Q: What does GGA-PBEsol give for MgInF5 (Immm)?
A: The bulk modulus K is 80 GPa.

Q: What does PET-OMat-S (machine-learned potential) give for CdPb2SnS4 (C2/m) (remark: without LO-TO splitting)?
A: The highest optical phonon frequency at Γ is 229 cm⁻¹.

Task: estimate the PET-OMat-S (machine-learned potential) result for Mn6CoNi (P-6m2).
Answer: mean atomic volume 10.6 A^3/atom

Q: What does GGA-PBEsol give for Pb2CoTeO6 (R-3)?
A: The total magnetic moment per atom is 0.30 Bohr magnetons per atom.

Task: estimate the r²SCAN result for Ni2Ru2Al5Si3 (Fmm2).
Answer: D_calc 5.034 g/cm³, average distance from each atom to its closest neighbor 2.384 Å, a-axis lattice constant 7.449 Å, lattice parameter b 8.032 Å, unit cell dimension c 11.88 Å and mean distance d_avg of the 8 nearest atoms from the Ru site 2.502 Å

Q: What does optB88-vdW give for C8H6N2O2S4 (P-1)?
A: The formation enthalpy is -0.27 eV per atom.

Task: estimate the PET-OMat-S (machine-learned potential) result for Co4RhNiAl6 (Imm2) (+1% uniaxial strain along [001]).
Answer: mean atomic volume 12.1 A^3/atom

Task: estimate the HSE result for C5FeS5 (C2/c).
Answer: calculated min. direct gap 2.927 eV and reciprocal of the direction-averaged inverse hole effective mass 2.032 m0

Q: What does HSE give for tetragonal molybdenum monoboride (+3% uniaxial strain along [001], other dimensions held)?
A: The density of states within about 0.2 eV of the Fermi energy is 0.273 states/eV per atom, the strain energy is 16.21 meV/atom and the uniaxial stress (+ tensile, − compressive) is 16.47 GPa.

Task: estimate the WC result for TaPtSi (Pnma) (remark: doubtful: it includes the strain energy of another functional's geometry).
Answer: formation enthalpy -0.73 eV per atom

Q: What does SevenNet-0 (machine-learned potential) give for FeNiPt6 (I4/mmm)?
A: The bulk modulus K is 156 GPa.

Q: What does HSE give for Cd3HgSeS3 (Imm2)?
A: The D_calc is 5.579 g/cm³, the average distance from each atom to its closest neighbor is 2.566 Å, the a-axis lattice constant is 8.431 Å, the lattice parameter b is 8.442 Å and the unit cell dimension c is 11.93 Å.

Q: What does PET-OMAD-S (machine-learned potential) give for Ta2Nb4As3N3 (Cm)?
A: The bulk modulus K is 228 GPa.

Task: estimate the HSE result for VMo3S7Se (P3m1) (on the lattice of VSn3S7Se).
Answer: maximum local spin moment 2.069 Bohr magnetons

Task: estimate the GGA-PBEsol result for AgSbSeS (R3m).
Answer: formation enthalpy -0.19 eV per atom

Task: estimate the evGW0@PBEsol result for Hf2TeSeH2Br2 (Pm).
Answer: calculated min. direct gap 2.711 eV and median optical excitation energy 6.055 eV

Q: What does LDA give for Ba2TiNbO6 (P4/mmm)?
A: The density of states within about 0.2 eV of the Fermi energy is 0.200 states/eV per atom.

Task: estimate the MACE-MPA-0 (machine-learned potential) result for RbNaMnH6 (F-43m).
Answer: frequency of the lowest Γ-point optical mode (negative values denote imaginary frequencies) -324.2 cm⁻¹

Q: What does TASK give for C26H12S8 (P-1) (at 2 GPa) (remark: doubtful)?
A: The electron effective mass is 1.90 m0.

Task: estimate the r²SCAN result for Hf3Ta2N5 (C2/m) (+3.6% biaxial strain in the (001) plane).
Answer: mean atomic volume 11.7 A^3/atom

Task: estimate the GGA-PBEsol result for CuRuFeAl (F-43m).
Answer: total magnetic moment per atom 0.70 Bohr magnetons per atom

Task: estimate the GGA-PBEsol result for SrZn2O3 (Immm).
Answer: mean atomic volume 12.3 A^3/atom

Q: What does vdW-DF2 give for Cu4Co8Sn3Si (R-3m)?
A: The spin polarization P close to the Fermi level is -2.55 % and the maximum local spin moment is 0.164 Bohr magnetons.

Task: estimate the PET-OMat-S (machine-learned potential) result for La2NiAl4Ge2 (I4/mmm) (-1.2% biaxial strain in the (100) plane).
Answer: mean atomic volume 20.1 A^3/atom